Simulation summary

## Ti2TaTe6 (C2/m)
r²SCAN+rVV10 results
EFG Vzz (Ti): -3.27 ×10²¹ V/m²
asymmetry parameter of the electric field gradient at Ti: 0.11
Ti quadrupolar coupling magnitude: 19.5 MHz
highest Ti NQR frequency: 4.18 MHz
EFG Vzz (Ta): -17.7 ×10²¹ V/m²
asymmetry parameter of the electric field gradient at Ta: 0.30

## La-Mg-Al compound La8Mg2Al (C2/m, monoclinic)
r2SCAN meta-GGA results
ε2^inter(3 eV): 8.6
ε2^inter(5 eV): 3.7

## francium calcium bismuth chloride (FrCaBiCl6) (P312, trigonal)
r²SCAN+rVV10 results
Bi 6s electron count per atom (filled states): 2.0
Bi 6s-band center vs. VBM (occupied states): -8.59 eV
Bi 6p electron count per atom (filled states): 1.8
Cl 3p electron count per atom (filled states): 5.6
Cl 3p-band center vs. VBM (occupied states): -1.44 eV

## strontium vanadium oxide (SrV10O15) (Cmce, orthorhombic)
HSE06 hybrid DFT results
calculated direct band gap: 1.84 eV

## lithium thallium manganese bromide (LiTl2MnBr5) (Cmc2_1, orthorhombic)
r²SCAN+U+rVV10 results
hole effective mass along [100]: 0.68 m₀
mh* along c: 0.83 m₀
b-axis hole mass mh,b: 5.5 m₀

## KCdFe2Br8 (C2/m)
HSE06 hybrid DFT results
calculated direct band gap: 0.70 eV

## Ag2Zn (P-3m1)
r2SCAN meta-GGA results
average imaginary part of the interband relative permittivity (800–2500 nm): 2.7

## Cs2NbOF5 (I4mm, tetragonal)
r2SCAN meta-GGA results
effective mass of electrons: 30.00 m₀

## Zr-Pt-Al compound Zr2PtAl3 (R-3m, rhombohedral)
r2SCAN meta-GGA results
Al quadrupolar coupling magnitude: 3.84 MHz
highest Al NQR frequency: 1.05 MHz

## V-Mo-Sn compound V6Mo5Sn (Immm, orthorhombic)
r2SCAN meta-GGA results
Fermi-level DOS including spin-orbit effects: 0.70 per eV per atom

## Pd-Pt-Ga compound Pd2PtGa2 (Cmc2_1, orthorhombic)
r2SCAN meta-GGA results
plasma energy ħω_p: 4.42 eV
root mean square (RMS) electron velocity on the Fermi surface: 6.00 ×10⁵ m/s
ρ0λ product: 16.3 ×10⁻¹⁶ Ω m²
minimum unscreened plasma frequency: 4.01 eV
maximum Drude plasma frequency: 4.86 eV
resistivity scaling figure of merit ρλ for the best axis: 13.9 ×10⁻¹⁶ Ω m²

## cesium erbium tin iodide (CsErSnI6) (P312, trigonal)
r²SCAN+rVV10 results
mn* parallel to the (001) plane: 1.5 m₀
me* along c: 4.5 m₀

## AlTeI (C2/m, monoclinic)
r²SCAN+rVV10 results
mean atomic volume: 36.0 Å³ per atom

## cesium sodium rhodium chloride (Cs2NaRhCl6) (Fm-3m, cubic)
r²SCAN+rVV10 results
mean atomic volume: 26.5 Å³ per atom

## Zr-Mn-Ni compound ZrMn2Ni9 (P4/mmm, tetragonal)
r2SCAN meta-GGA results
G-modulus: 90.3 GPa
modulus of elasticity: 233 GPa
transverse contraction ratio: 0.29
ρ: 8.57 g/cc
bulk modulus B: 182 GPa
universal anisotropy index A^U: 0.63

## Ti-Mo-Ru compound Ti6MoRu5 (Immm, orthorhombic)
r2SCAN meta-GGA results
ε2^inter(3 eV): 25
ε2^inter(5 eV): 15